Simulation summary

Calculations on TiTaWMo (space group Pm, monoclinic) with PET-OMat-S (machine-learned potential) yield a wavenumber of the lowest-lying optical phonon at the Brillouin zone centre (negative if imaginary) of 117.0 1/cm.
Calculations on B<sub>2</sub>AsP (space group Cm, monoclinic) with r²SCAN yield a max. Γ phonon freq. (computed cell) of 772.6 1/cm and an E<sub>mix</sub> (ref. BP and BAs, both P63mc) of 15.34 meV/atom.
With PET-MAD-S 1.6 (machine-learned potential), we obtain for LaScRhSi<sub>2</sub> (space group I-4m2, tetragonal) a bulk modulus of 93 GPa.
With GGA-PBEsol, we obtain for Ag2CdSiSe4 (space group I-42m) a C33 of 72.47 GPa, a C44 of 20.26 GPa, a Voigt-Reuss-Hill Poisson ratio ν<sub>VRH</sub> of 0.378, a longitudinal sound speed in the polycrystalline material of 3.757 km s⁻¹, a transverse elastic wave velocity in the polycrystal of 1.663 km s⁻¹ and a Debye temperature (elastic) of 191.2 K.